* NaNbO₆W (space group P-42₁m, tetragonal), biaxially strained by +1% in the (001) plane, cell otherwise fixed: DFT (r2SCAN) hole effective mass (harmonic mean over directions) 3.925 m0, strain energy 2.357 meV per atom, average in-plane normal stress (+ tensile, − compressive) 3.370 GPa
* AuH₂RbS₂ (space group Pm, monoclinic): DFT (PBEsol) (remark: doubtful) hole effective mass (harmonic mean over directions) 0.283 m0
* AtI₇Sn₄ (space group Cm, monoclinic): r²SCAN+rVV10 hole effective mass (harmonic mean over directions) 0.777 m0
* MgO₂Sn (space group Pmmn, orthorhombic): revTPSS hole effective mass (harmonic mean over directions) 0.706 m0
* C₂H₄N₂Se₂ (space group P2₁/c, monoclinic): DFT (r2SCAN) (remark: doubtful) hole effective mass (harmonic mean over directions) 1.323 m0
* Cl₆IrKMg (space group P312, trigonal), same cell size and shape as RbMgIrCl₆: optB88-vdW (remark: doubtful) hole effective mass (harmonic mean over directions) 3.468 m0
* Ca₂CN₂H₂ (space group P-3m1, trigonal), same cell size and shape as Sr₂CN₂H₂: AM05 hole effective mass (harmonic mean over directions) 1.397 m0, VRH shear modulus G 19.21 GPa, modulus of elasticity (Hill average) 45.39 GPa, stiffness matrix element C11 45.05 GPa, stiffness matrix element C12 8.46 GPa
* C₁₆H₂Br₂F₁₀N₄ (space group P-1, triclinic), under an applied pressure of 2 GPa: AM05 (remark: doubtful) hole effective mass (harmonic mean over directions) 2.307 m0